Computed values

## clean bixbyite In2O3(111) surface, surface In atom (bonded to 5 O, and to O of the adsorbate; 0.9 Å below the adsorbate-free surface's top heavy atom; one of 2 alike) beside reacted HCOOH (split into CHO2 (on In) and H (on O)), surface coverage 0.56 nm⁻²
r2SCAN ΔSCF on r2SCAN+rVV10 geometries results
remark: other products may be lower
In 3d5/2 BE shift from the substrate signal: 0.20 eV
In 3d5/2 initial-state shift vs. the substrate line: -0.02 eV
final-state (screening) contribution to the In 3d5/2 binding energy shift from the substrate line: 0.22 eV